{"formula": "K₅AuO₂Te", "sg": "P4/mmm", "xc": "DFT (PBEsol)", "static dielectric constant ε_0": 7.6}
{"formula": "K2MgGeS4", "sg": "I-42m", "xc": "WC", "directional harmonic mean hole mass ⟨1/m_h*⟩⁻¹ [m₀]": 1.628}